DFT results

According to PBEsol ΔSCF on r²SCAN+rVV10 geometries, a surface Cu atom (bonded to 9 Cu, and to Sb of the adsorbate; level with the adsorbate-free surface's top heavy atom; one of 2 alike) beside intact adsorbed Sb(NMe2)3 on adsorbate-free Cu(111) (adsorbate coverage of 1.14 per nm²) (remark: its lab check passed, but had no case like this) has a core-level Cu 2p3/2 binding energy (from the Fermi level, calibrated to one measured line) of 932.78 eV and a core-level Cu 2p3/2 binding-energy shift (relative to the substrate's own line) of -0.03 eV.